{"formula": "an O vacancy with added 2 F near the interface of Al2O3 on GaN(0001)", "case": "0.8 Å into the amorphous Al2O3 from interface 1, the Ga face, (0001), of GaN against Al2O3", "xc": "DFT-HSE06", "remark": "one site in one model; a lower structure may be missing; not checked against measurements", "binding energy (positive if bound) relative to 2 separate atoms of interstitial F 5.2 Å into the amorphous Al2O3 (Fermi level at the VBM of GaN) [eV]": 2.02, "binding energy (positive if bound) relative to 2 separate atoms of interstitial F 5.2 Å into the amorphous Al2O3 (Fermi level at mid-gap of GaN) [eV]": 2.02}
{"formula": "silicon (Si)", "case": "Sn–F complex (Sn_Si–Fᵢ), charge 0, spin 1/2, about Cs symmetry, nucleus: Si with 3 Si at 2.33 Å and 1 Sn at 2.51 Å, 2.51 Å from the atom with the most spin", "xc": "DFT-HSE06", "remark": "this charge is never the stable one; probably depends on the cell's size", "net spin on the atom (in its Voronoi cell) [electrons]": 0.044, "net s spin on the atom (in its PAW sphere) [electrons]": 0.005, "net p spin on the atom (in its PAW sphere) [electrons]": 0.011, "net d spin on the atom (in its PAW sphere) [electrons]": 0.002}